{"compound": "Mo", "space_group": "Im-3m", "system": "Cl on Mo's site", "method": "r²SCAN", "relaxation volume V_rel calculated with a supercell of 216 lattice sites [Å³]": 0.8, "shortest defect–Mo distance [Å]": 2.49, "displacement of the Cl defect atom from its site center [Å]": 0.47, "Bader charge of the Cl defect atom [e]": -0.80}
{"compound": "Ru", "space_group": "#194", "system": "Y_Ru", "method": "r²SCAN", "relaxation volume V_rel calculated with a supercell of 216 lattice sites [Å³]": 10.4, "shortest defect–Ru distance [Å]": 2.75, "Bader charge of the Y defect atom [e]": 1.47}